DFT results

Crystal & Symmetry & Case & Functional & Remark & Result \\
\hline
Zr3Ti2Ag & P4/mmm & (101) surface, 11.9 Å film & r2SCAN+SOC & - & work function 3.54 eV \\
K$_{2}$SnSeTe & No. 2 & arsenic incorporated on the selenium sublattice, site fraction 1/6 & DFT (PBEsol) & doubtful & net spin moment of the cell 0.269 μB; largest spin moment on one atom 0.022 μB \\
TaCoSi & No. 216 & hafnium incorporated on the tantalum sublattice, site fraction 1/8 & TM & - & substitution energy 0.28 eV \\
HfMnAu4 & P4/mmm & - & DFT (r2SCAN) & - & density of states within about 0.2 eV of the Fermi level 0.352 states/eV per atom; spin polarisation near the Fermi level 19.45 %; largest spin moment on one atom 4.152 μB \\
ZrAg$_{4}$(0 0 1) surface & No. 71 & film thickness 21.8 Å & HISS & - & theoretical band gap 0.00 eV \\
Ba$_{2}$Sn$_{3}$O$_{8}$ & No. 12 & - & DFT (r2SCAN) & - & theoretical smallest direct gap 3.375 eV \\
Y3AuZn2 & P4/mmm & (110) surface, 5.0 Å film & DFT (PBEsol) & - & surface energy 1.21 J/m² \\
Zr3SSe3Te2 & Cm & - & PET-OMat-S (machine-learned potential) & doubtful: it includes the strain energy of another functional's geometry & energy of formation -1.23 eV per atom \\
Hf$_{3}$AlN & No. 63 & boron incorporated on the nitrogen sublattice, site fraction 1/6 & DFT (r2SCAN) & doubtful & substitution energy 2.77 eV \\
AgCuAl$_{2}$Se$_{4}$(1 0 0) surface & No. 121 & film thickness 14.0 Å & r2SCAN+D3(BJ) & - & electron affinity 4.89 eV \\
Pt$_{7}$Sn$_{3}$(1 1 0) surface & No. 12 & film thickness 7.6 Å & hybrid DFT (HSE06) & - & density of states within about 0.2 eV of the Fermi level 0.326 states/eV per atom \\
V$_{2}$Te$_{3}$ & No. 167 & neutral vanadium on the tellurium site, calculated in a cell of 30 atoms & hybrid DFT (HSE06) & - & net spin moment of the cell 1.507 μB; largest spin moment on one atom 2.385 μB \\
WMoCrC$_{3}$ & No. 156 & neutral tungsten on the molybdenum site, calculated in a cell of 24 atoms & DFT (r2SCAN) & doubtful: the average over energy may be far from the value at the Fermi level itself, and can even change the other way & density of states within about 0.4 eV of the Fermi level 0.232 states/eV per atom \\
LiLa$_{2}$FeO$_{6}$ & No. 148 & - & r2SCAN+rVV10 & not the ground state & largest spin moment on one atom 2.443 μB \\
RbInPo & Cmcm & - & DFT (r2SCAN) & - & energy of formation -0.72 eV per atom \\
GdCuO$_{3}$ & No. 167 & cadmium incorporated on the copper sublattice, site fraction 1/8 & DFT (r2SCAN) & doubtful: the cells may be in different spin or electronic states, so their differences needn't come from the stated change & density of states within about 0.4 eV of the Fermi level 0.127 states/eV per atom; spin polarisation near the Fermi level 38.46 %; net spin moment of the cell 57 μB \\
half-Heusler NaCdAs & - & - & DFT (LDA) & - & longitudinal speed of sound in a polycrystal 4.171 km/s; transverse speed of sound in a polycrystal 2.377 km/s; elastic Debye temperature 279.9 K \\
Pt$_{2}$CuAl & No. 47 & neutral platinum vacancy, 32-atom simulation cell, with respect to the elemental phases & PET-OMAD-S (machine-learned potential) & - & defect formation energy 2.01 eV \\
BiSeBr (bismuth selenide bromide) & - & antimony incorporated on the selenium sublattice in a sheet, site fraction 1/12 & DFT (PBEsol) & - & net spin moment of the cell 1 μB; largest spin moment on one atom 0.223 μB \\
ScRhPtSn(1 0 0) surface & No. 119 & film thickness 4.2 Å & DFT (LDA) & - & density of states within about 0.2 eV of the Fermi level 0.492 states/eV per atom \\
PtCuGa4 & P4/mmm & (101) surface, 13.5 Å film & DFT (r2SCAN) & - & work function 4.40 eV \\
TiPtNiZn(1 0 0) surface & No. 119 & film thickness 7.6 Å & SevenNet-0 (machine-learned potential) & - & surface energy 1.16 J/m² \\
Ta$_{2}$VRu$_{5}$ & No. 55 & - & DFT (PBEsol) & - & lowest optical phonon at the zone centre (negative if imaginary) 64.34 cm⁻¹ \\
Ba$_{8}$La(1 0 0) surface & No. 139 & film thickness 6.3 Å & r2SCAN+SOC & - & density of states within about 0.2 eV of the Fermi level 2.112 states/eV per atom \\
BeZn$_{4}$Se$_{3}$Te$_{2}$(1 0 0) surface & No. 44 & film thickness 6.1 Å & DFT (LDA) & doubtful: it includes the strain energy of another functional's geometry & surface energy 0.49 J/m² \\
PtPd$_{2}$Al(1 0 1) surface & No. 140 & film thickness 6.7 Å & DFT (LDA) & doubtful: it includes the strain energy of another functional's geometry & surface energy 2.06 J/m² \\
Sr4Cu4Bi3Sb & Imm2 & - & DFT (r2SCAN) & - & elastic Debye temperature 240.3 K \\
Fe3Ge & Pm-3m & Ni substituting for Ge, 1 in 8 & SOGGA & - & density of states within about 0.4 eV of the Fermi level 0.796 states/eV per atom; spin polarisation near the Fermi level -43.64 %; largest spin moment on one atom 2.277 μB \\
Zn$_{3}$V$_{2}$O$_{8}$ (trizinc divanadate) & No. 166 & - & DFT (PBEsol) & - & hole mass (harmonic mean over directions) 1.342 m_e; shear modulus (Hill average) 49.55 GPa; Young's modulus (Hill average) 132.2 GPa; elastic constant C11 192.0 GPa; elastic constant C12 98.18 GPa; elastic constant C13 97.75 GPa \\
ThRh$_{2}$B$_{2}$C(1 0 0) surface & No. 139 & film thickness 7.7 Å & r2SCAN+SOC & - & work function 4.16 eV \\
Ba$_{3}$NiGe$_{2}$O$_{8}$ & No. 164 & - & DFT (PBEsol) & - & lattice constant a 5.654 Å; lattice constant c 7.331 Å \\
ZrNbO4 & I41md & (110) surface, 7.2 Å film & DFT (r2SCAN) & - & work function 3.98 eV \\